an As vacancy with added F near the interface of Al2O3 on Ga-terminated GaAs(001), 1.7 Å into the GaAs from interface 1, the upper cation-terminated (001) face of GaAs against Al2O3
functional: HISS
remark: one site in one model; the defect moves or rebonds away from this site; includes a wider rearrangement of the stack; not checked against measurements
F binding energy at fixed charge state q = +2 (free-atom reference, positive = bound): 5.29 eV

trivalent germanium center (three Ge-Ge back bonds) plus added fluorine near the (001) Ge/GeO<sub>2</sub> boundary, 0.8 Å into the Ge from interface 1
functional: HISS
remark: one site in one model; the site was built around H, so may be tight; a lower structure may be missing; not checked against measurements
F binding energy at fixed charge state q = 0 (free-atom reference, positive = bound): 4.43 eV
binding energy relative to an isolated F atom with the Fermi level at the Ge valence band maximum (positive = bound): 4.43 eV
binding energy relative to an isolated F atom with the Fermi level at Ge midgap (positive = bound): 4.28 eV
fluorine binding energy referenced to the free atom for a Fermi level at the germanium conduction band edge (positive when bound): 3.82 eV

Sn on In's site with added F near the interface of amorphous HfO2 on amorphous In2O3, 3.0 Å into the amorphous In2O3 from interface 1
functional: r2SCAN
remark: one site in one model; not checked against measurements
F binding energy at fixed charge state q = +1 (free-atom reference, positive = bound): 2.60 eV
fluorine binding energy (positive when bound, relative to the free atom) for a midgap Fermi level in amorphous In<sub>2</sub>O<sub>3</sub>: 3.03 eV
energy required to remove the F atom to a free atom, with the Fermi level at the CBM of amorphous In<sub>2</sub>O<sub>3</sub>: 3.59 eV

C_O + F near the interface of amorphous HfO<sub>2</sub> on amorphous InGaZnO<sub>4</sub>, 3.1 Å into the amorphous InGaZnO4 from interface 1
functional: HSE06
remark: one site in one model; includes a wider rearrangement of the stack; its depth differs with its charge; not checked against measurements
F binding energy at fixed charge state q = +3 (free-atom reference, positive = bound): 3.37 eV